First-principles data

Pt2CuAl4 in P4/mmm
functional: DFT-HSE06
density of states within about 0.2 eV of the Fermi energy: 0.276 states/eV per atom